First-principles data

Task: estimate the HSE06 on r2SCAN geometries result for an O atom (bonded to 3 In; 3.82 Å from the defect) at interstitial H (charge -1; as H on metal; nearest metals Ga at 1.6 Å, Zn at 2.4 Å, In at 2.7 Å, In at 3.3 Å and In at 3.3 Å) in amorphous In-Ga-Zn oxide (In:Ga:Zn = 2:1:1) (remark: such values missed their lab check; a learned potential made the glass; usually not the lowest form at this charge).
Answer: ¹⁷O QCC (C_Q) 4.93 MHz

Q: What does HSE06 on r2SCAN geometries give for an O atom (bonded to 2 In and 1 Ga; 3.01 Å from the defect) at an O vacancy holding one H (charge +1; as H on metal; the missing O was bonded to 3 In; nearest metals In at 2.2 Å, In at 2.2 Å, In at 3.0 Å, Zn at 3.2 Å and In at 3.7 Å) in underdense amorphous InGaZnO4 of density 4.75 g/cm³ (remark: such values missed their lab check; a learned potential made the glass)?
A: The ¹⁷O QCC (C_Q) is 5.21 MHz.

Task: estimate the LAK on r2SCAN geometries result for an O atom (bonded to 1 In and 2 Zn; 3.68 Å from the defect) at an O vacancy (charge +2; the missing O was bonded to 1 Ga and 2 Zn; nearest metals Zn at 2.4 Å, Zn at 2.5 Å, Ga at 3.0 Å, Zn at 3.6 Å and Zn at 3.6 Å) in a-In–Ga–Zn–O with cation ratio In:Ga:Zn = 1:1:2 (remark: such values missed their lab check; a learned potential made the glass).
Answer: ¹⁷O QCC (C_Q) 2.41 MHz

Q: What does HSE06 on r2SCAN geometries give for an O atom (bonded to 1 In, 2 Ga and 1 Zn at 1.91 to 2.21 Å) in amorphous In-Ga-Zn oxide (In:Ga:Zn = 1:2:1) (defect-free, quenched sample 1) (remark: such values missed their lab check; a learned potential made the glass)?
A: The ¹⁷O QCC (C_Q) is 2.97 MHz.

Task: estimate the r2SCAN result for an O atom (bonded to 3 In and 1 Zn; 3.59 Å from the defect) at an O vacancy holding one H (charge +1; as H on metal; the missing O was bonded to 3 In and 1 Zn; nearest metals Zn at 2.2 Å, In at 2.2 Å, In at 2.3 Å, In at 2.3 Å and Zn at 3.4 Å) in amorphous InZnO_x (In/Zn = 2/1) (remark: such values missed their lab check; a learned potential made the glass).
Answer: ¹⁷O QCC (C_Q) 3.35 MHz and EFG asymmetry parameter η 0.06

Task: estimate the r2SCAN result for an O atom (bonded to 3 Ga; 2.43 Å from the defect) at an O vacancy holding two H (charge +2; as one H on metal and a hydroxyl; the missing O was bonded to 4 Ga; nearest metals Ga at 1.8 Å, Ga at 2.1 Å, Ga at 2.2 Å, Ga at 2.4 Å and Ga at 3.3 Å) in amorphous-phase Ga2O3 (remark: such values missed their lab check; a learned potential made the glass).
Answer: ¹⁷O QCC (C_Q) 4.29 MHz and EFG asymmetry parameter η 0.61

Task: estimate the LAK on r2SCAN geometries result for an O atom (bonded to 2 In and 1 Zn at 2.05 to 2.16 Å) in a-In–Ga–Zn–O with cation ratio In:Ga:Zn = 5:1:3 (defect-free quenched configuration #1) (remark: such values missed their lab check; a learned potential made the glass; the sign means little, as η is near 1).
Answer: ¹⁷O QCC (C_Q) 3.74 MHz

Q: What does r2SCAN with semicore states give for an O atom (bonded to 1 In, 2 Ga and 1 Zn at 1.88 to 2.55 Å) in amorphous In-Ga-Zn oxide (In:Ga:Zn = 2:2:1) (defect-free, quenched sample 7) (remark: such values missed their lab check; a learned potential made the glass)?
A: The ¹⁷O QCC (C_Q) is 2.95 MHz.

Task: estimate the HSE06 on r2SCAN geometries result for an O atom (bonded to 1 In and 2 Zn; to 1 In and 3 Zn without the defect; 3.06 Å from the defect) at an O vacancy holding one H (charge +1; as H on metal; the missing O was bonded to 3 In and 1 Zn; nearest metals Zn at 2.0 Å, In at 2.1 Å, In at 2.2 Å, In at 2.7 Å and Zn at 2.8 Å) in amorphous In-Zn oxide (In:Zn = 1:3) (remark: such values missed their lab check; a learned potential made the glass).
Answer: ¹⁷O QCC (C_Q) 4.80 MHz

Task: estimate the HSE06 on r2SCAN geometries result for an O atom (bonded to 3 Zn; to 4 Zn without the defect; 2.11 Å from the defect) at interstitial H (charge -1; as H on metal; nearest metals Ga at 1.5 Å, Zn at 2.2 Å, Zn at 2.3 Å, Zn at 2.9 Å and Zn at 3.4 Å) in amorphous GaZnO_x (Ga/Zn = 1/2) (remark: such values missed their lab check; a learned potential made the glass; usually not the lowest form at this charge).
Answer: ¹⁷O QCC (C_Q) 4.28 MHz

Task: estimate the LAK on r2SCAN geometries result for an O atom (bonded to 1 In, 1 Ga and 1 Zn; 3.30 Å from the defect) at an O vacancy holding two H (charge +2; as one H on metal and a hydroxyl; the missing O was bonded to 1 In, 1 Ga and 2 Zn; nearest metals Zn at 1.8 Å, Zn at 2.0 Å, Ga at 2.2 Å, In at 2.9 Å and Zn at 3.3 Å) in amorphous In-Ga-Zn oxide (In:Ga:Zn = 2:1:2) (remark: such values missed their lab check; a learned potential made the glass).
Answer: ¹⁷O QCC (C_Q) 4.00 MHz

Task: estimate the r2SCAN result for an O atom (bonded to 1 In and 2 Ga at 1.83 to 2.10 Å) in amorphous In-Ga-Zn oxide (In:Ga:Zn = 1:3:2) (defect-free, quenched sample 5) (remark: such values missed their lab check; a learned potential made the glass).
Answer: ¹⁷O QCC (C_Q) 4.63 MHz and EFG asymmetry parameter η 0.41

Q: What does r2SCAN give for an O atom (bonded to 1 In and 2 Ga at 1.86 to 2.15 Å) in a-In–Ga–Zn–O with cation ratio In:Ga:Zn = 3:1:1 (defect-free quenched configuration #1) (remark: such values missed their lab check; a learned potential made the glass)?
A: The ¹⁷O QCC (C_Q) is 6.03 MHz and the EFG asymmetry parameter η is 0.53.

Task: estimate the HSE06 on r2SCAN geometries result for an O atom (bonded to 2 Ga and 1 Zn; 3.69 Å from the defect) at interstitial H (charge -1; as H on metal; nearest metals Zn at 1.6 Å, Ga at 2.2 Å, Ga at 2.4 Å, Ga at 2.9 Å and Ga at 3.0 Å) in amorphous Ga-Zn oxide (Ga:Zn = 1:1) (remark: such values missed their lab check; a learned potential made the glass; usually not the lowest form at this charge).
Answer: ¹⁷O QCC (C_Q) 5.27 MHz

Task: estimate the r2SCAN result for an O atom (bonded to 4 In at 2.08 to 2.25 Å) in amorphous In2O3 (defect-free, quenched sample 1) (remark: such values missed their lab check; a learned potential made the glass; the sign means little, as η is near 1).
Answer: ¹⁷O QCC (C_Q) 1.29 MHz and EFG asymmetry parameter η 0.91

Task: estimate the HSE06 on r2SCAN geometries result for an O atom (bonded to 4 In; 3.31 Å from the defect) at interstitial H (charge -1; as a hydroxyl; nearest metals Zn at 2.5 Å, Zn at 2.6 Å, Zn at 2.7 Å, In at 2.8 Å and Zn at 3.0 Å) in amorphous InZnO_x (In/Zn = 1/1) (remark: such values missed their lab check; a learned potential made the glass; it may ionize in a larger cell; metals trap two of the electrons, and in HSE06 such forms are almost never as stable as charge +1; includes a lasting rearrangement of the glass).
Answer: ¹⁷O QCC (C_Q) 2.47 MHz

Q: What does r2SCAN give for an O atom (bonded to 3 In and 1 Zn; 3.47 Å from the defect) at interstitial H (charge -1; as a hydroxyl; nearest metals Zn at 2.5 Å, Ga at 2.6 Å, Zn at 2.6 Å, Zn at 2.6 Å and In at 2.7 Å) in a-In–Ga–Zn–O with cation ratio In:Ga:Zn = 3:1:2 (remark: such values missed their lab check; a learned potential made the glass; it may ionize in a larger cell; metals trap two of the electrons, and in HSE06 such forms are almost never as stable as charge +1; includes a lasting rearrangement of the glass)?
A: The ¹⁷O QCC (C_Q) is -3.09 MHz and the EFG asymmetry parameter η is 0.62.

Q: What does r2SCAN with semicore states give for an O atom (bonded to 2 In and 2 Zn at 2.09 to 2.16 Å) in a-In–Ga–Zn–O with cation ratio In:Ga:Zn = 4:2:3 (defect-free quenched configuration #3) (remark: such values missed their lab check; a learned potential made the glass; the sign means little, as η is near 1)?
A: The ¹⁷O QCC (C_Q) is 1.85 MHz.

Q: What does r2SCAN with semicore states give for an O atom (bonded to 1 Ga and 2 Zn at 1.82 to 1.96 Å) in amorphous GaZnO_x (Ga/Zn = 2/1) (defect-free quenched configuration #2) (remark: such values missed their lab check; a learned potential made the glass)?
A: The ¹⁷O QCC (C_Q) is 6.03 MHz.

Q: What does LAK on r2SCAN geometries give for an O atom (bonded to 3 In and 1 Ga; 3.91 Å from the defect) at an O vacancy (charge +2; the missing O was bonded to 4 In and 1 Ga; nearest metals Ga at 2.2 Å, In at 2.2 Å, In at 2.4 Å, In at 2.5 Å and In at 2.6 Å) in amorphous InGaO_x (In/Ga = 3/1) (remark: such values missed their lab check; a learned potential made the glass; includes a lasting rearrangement of the glass; the sign means little, as η is near 1)?
A: The ¹⁷O QCC (C_Q) is 3.13 MHz.

Q: What does HSE06 on r2SCAN geometries give for an O atom (bonded to 2 In and 2 Zn; 3.48 Å from the defect) at an O vacancy (charge +2; the missing O was bonded to 1 In, 1 Ga and 2 Zn; nearest metals In at 2.2 Å, Zn at 2.6 Å, Zn at 2.8 Å, Ga at 2.9 Å and Zn at 3.0 Å) in a-In–Ga–Zn–O with cation ratio In:Ga:Zn = 5:1:6 (remark: such values missed their lab check; a learned potential made the glass; the structure isn't a minimum in HSE06)?
A: The ¹⁷O QCC (C_Q) is 1.47 MHz.